Simulation summary

compound & symmetry & method & remark & excess enthalpy over a mechanical mixture of P$\bar{3}$1m Sn$_2$PtSe$_6$ and P$\bar{3}$1m Sn$_2$PtS$_6$ [meV per atom] \\
\hline
Sn$_2$PtSe$_5$S & No. 8 & DFT-HSE06 & doubtful: it includes the strain energy of another functional's geometry & 2.770 \\